Simulation summary

PdPS (P21/c) by HSEsol -> calculated smallest direct gap 1.69 eV, crystallographic density Dx 5.51 g/cm³, ΔE vs. competing phases 33 meV per atom; vs experiment: PdPS (Pbcn): band gap 1.4 eV (single crystal, 300 to 450 K, thermal gap, twice the activation energy, resistivity vs temperature), density 5.23 g/cm³ (single crystal, from lattice constants, X-ray diffraction)
Y2PtSi3 (P6/mmm) by r2SCAN -> B0 117 GPa
MnCoB8 (P2/m) by r2SCAN -> highest magnetic moment on any atom 0.79 μB, net magnetization 0.29 T, magnitude of the spin polarization at the Fermi level 25 %, energy gain of the FM state over the most stable alternative spin configuration 8 meV per magnetic atom
Na2CaH4 (Cmmm) by G0W0 with the Bethe-Salpeter equation (from r2SCAN) -> calculated optical energy gap from BSE on top of G0W0 3.22 eV, lowest direct excitonic transition energy from G₀W₀ and the Bethe–Salpeter equation 3.30 eV, calculated exciton binding energy Eb accounted for in the optical band gap 0.58 eV
erniggliite (Tl2SnAs2S6) by r2SCAN+rVV10 -> E_form -0.40 eV/atom
CsAgPd2F6 (Pmn21) by r2SCAN -> E_form -1.69 eV/atom
AgMnTeO6 (C2) by PBE -> E_form -0.97 eV/atom
RaBaHf2O6 (Fm-3m) by r2SCAN -> E_form -3.61 eV/atom
NaInTeSe (P63/mmc) by r2SCAN -> total magnetic moment per atom 0.00 μ_B/atom
Hf2SbS5Br (Pc) by PBE -> crystallographic density Dx 3.66 g/cm³, ΔE vs. competing phases 36 meV per atom, cohesion energy 4.74 eV/atom
NbMnBe (Pnma) by r2SCAN -> E_form -0.14 eV/atom
RbVN2 (Cmce) by r2SCAN -> E_form -0.93 eV/atom
CsRbLi2Si4 (Imma) by r2SCAN -> volume 29.6 A^3/atom
CeAuSb (P63/mmc) by r2SCAN -> highest magnetic moment on any atom 1.07 μB, magnitude of the spin polarization at the Fermi level 0.0 %
La2IBr2 (C2/m) by r2SCAN+rVV10 -> total magnetic moment per atom 0.00 μ_B/atom
BaHfBr6 (P-1) by r2SCAN+rVV10 -> E_form -1.92 eV/atom
AlB4O6N (P63mc) by r2SCAN -> E_form -2.57 eV/atom
Ti3CoB2 (Amm2) by r2SCAN -> highest magnetic moment on any atom 1.52 μB, net magnetization 0.14 T, magnitude of the spin polarization at the Fermi level 25 %, energy gain of the FM state over the most stable alternative spin configuration 0.0 meV per magnetic atom
AgYS2 (Fd-3m) by r2SCAN -> E_form -1.52 eV/atom
Hf2NSe2 (P-3m1) by r2SCAN+rVV10 -> E_form -1.57 eV/atom
Zr3Be2C4 (R-3m) by r2SCAN -> B0 223 GPa
AgAuBr2Cl2 (C2/c) by vdW-DF3-opt2 -> E_form -0.37 eV/atom
LuHfBi (I4/mmm) by r2SCAN -> volume 25.1 A^3/atom
wolframite-type GaNbO4 by GW (G0W0 from r2SCAN) -> calculated band-gap energy 4.92 eV
AgAu2RhO4 (C2/m) by PBEsol -> E_form -0.34 eV/atom
Mg3PbBi (P3m1) by r2SCAN -> volume 27.7 A^3/atom
NiMn2TiO6 (R3) by r2SCAN+rVV10 -> crystallographic density Dx 5.25 g/cm³, ΔE vs. competing phases 27 meV per atom, cohesion energy 5.70 eV/atom
Ba2GdCl7 (P21/c) by r2SCAN+rVV10 -> calculated smallest direct gap 3.89 eV
tetragonal CsHF2 (I4/mcm) by PBE -> crystallographic density Dx 3.66 g/cm³, ΔE vs. competing phases 8 meV per atom, cohesion energy 3.59 eV/atom; vs experiment: density 3.86 g/cm³
PbHfS3 (Pnma) by r2SCAN -> B0 32 GPa
Tl3ZnCl5 (Fm-3m) by r2SCAN+rVV10 -> E_form -1.24 eV/atom
CaEuRu4P4 (P4/mmm) by r2SCAN -> crystallographic density Dx 7.14 g/cm³, ΔE vs. competing phases -1 meV per atom, cohesion energy 5.35 eV/atom, density of states at the Fermi energy 0.33 per eV per atom